According to r2SCAN, tetragonal AlVO4 (aluminum orthovanadate) [I-4] has an enthalpy of formation of -2.8 eV/atom.
According to r2SCAN, KNO3 [Pmmn] has an enthalpy of formation of -1.0 eV/atom. In the lab, KNO3 (rhomb) shows a formation enthalpy of -494.5 kJ/mol, or -1.025 eV/atom (298 K).
At the r2SCAN level, rhombohedral Y-Nb-Tc-Ru compound YNb4TcRu4 [R-3m] shows an enthalpy of formation of -0.3 eV/atom.
According to r2SCAN, antifluorite dirhodium phosphide has an enthalpy of formation of -0.8 eV/atom.
At the r2SCAN level, tetragonal Rb2TeO4 (rubidium tellurate) [P4122] shows an enthalpy of formation of -1.5 eV/atom.
According to r2SCAN, rhombohedral europium niobium nitride EuNbN2 [R-3m] has an enthalpy of formation of -1.3 eV/atom.
At the r2SCAN+rVV10 level, Ruddlesden-Popper barium orthoplumbate [I4/mmm] shows an enthalpy of formation of -2.3 eV/atom.
At the r2SCAN level, tetragonal BeB2Se4 [I-4] shows an enthalpy of formation of -0.4 eV/atom.
At the r2SCAN level, tetragonal zirconium niobium vanadium antimonide Zr2NbVSb2 [P-4m2] shows an enthalpy of formation of -0.6 eV/atom.
At the r2SCAN level, rhombohedral SrCaGaSbO6 [R3] shows an enthalpy of formation of -2.5 eV/atom.
According to r2SCAN, MoNiP2 [P63/mmc] has an enthalpy of formation of -0.2 eV/atom.
At the r2SCAN level, orthorhombic barium lead oxide Ba4Pb3O10 [Cmce] shows an enthalpy of formation of -2.0 eV/atom.
According to r2SCAN, rock-salt YS [Fm-3m] has an enthalpy of formation of -2.3 eV/atom.
At the LDA level, YZnGa [P-6m2] shows an enthalpy of formation of -0.7 eV/atom.
At the r2SCAN level, orthorhombic Li-La-Cu compound Li2LaCu [Cmcm] shows an enthalpy of formation of 0.0 eV/atom.
According to r2SCAN, tetragonal yttrium scandium sulfide Y2ScS2 [I4/mmm] has an enthalpy of formation of -1.8 eV/atom.
According to r2SCAN+rVV10, spinel magnesium thioindate has an enthalpy of formation of -1.1 eV/atom.
According to r2SCAN, KInF4 [Cmc21] has an enthalpy of formation of -2.9 eV/atom.
According to optB86b-vdW, hexagonal ZrCl3 (zirconium(III) chloride) [P63/mcm] has an enthalpy of formation of -2.0 eV/atom. Measurements on ZrCl3 (phase not stated) find a formation enthalpy of -179 kcal/mol (single crystal, 298.15 K).
At the r2SCAN level, orthorhombic calcium rhodium palladium boride CaRh2PdB2 [Cmmm] shows an enthalpy of formation of -0.6 eV/atom.
At the r2SCAN+rVV10 level, BiMnS2Br [C2/m] shows an enthalpy of formation of -0.8 eV/atom.
According to r2SCAN, tetragonal Mg-Ir-Pt-Zn compound Mg2IrPt2Zn [P4/mmm] has an enthalpy of formation of -0.6 eV/atom.
According to PBE, LaAuPb2 [P4/nmm] has an enthalpy of formation of -0.5 eV/atom.
At the r2SCAN level, tetragonal cesium cobalt antimonide CsCo2Sb2 [I4/mmm] shows an enthalpy of formation of -0.1 eV/atom.
According to r2SCAN, DyCu4In [F-43m] has an enthalpy of formation of -0.3 eV/atom.
At the r2SCAN level, monoclinic Sc2GaO3(BO3) [P21/m] shows an enthalpy of formation of -3.1 eV/atom.
At the r2SCAN level, Li3PS4 [Cm] shows an enthalpy of formation of -1.1 eV/atom.
According to r2SCAN, chalcopyrite copper aluminum sulfide has an enthalpy of formation of -1.0 eV/atom.
According to r2SCAN, orthorhombic palladium platinum sulfide PdPt3S4 [Pmmm] has an enthalpy of formation of -0.5 eV/atom.
According to r2SCAN, tetragonal strontium rhodium germanide Sr2RhGe [P4/nmm] has an enthalpy of formation of -0.6 eV/atom.
According to r2SCAN, orthorhombic Y-In compound YIn2 [Imma] has an enthalpy of formation of -0.6 eV/atom.
According to r2SCAN+rVV10, tetragonal Ba-Mg-Cd compound BaMg2Cd4 [I4/mmm] has an enthalpy of formation of -0.3 eV/atom.